| crystal | space group | theory | principal plasma energy ratio ħω_p,mid/ħω_p,max | solar absorptivity of a planar surface [%] | light transmittance τ_v of a layer of thickness 10 nm under daylight illumination [%] | negative of the ratio of the real to the imaginary part of the permittivity at 633 nm | reflectance at 633 nm [%] | difference in %R between polarizations (λ = 633 nm) [points] |
|---|---|---|---|---|---|---|---|---|
| Na₂Zn₉Al₈ | R-3m | DFT (r2SCAN) | 1 | 21 | 11 | 0.83 | 78 | 6 |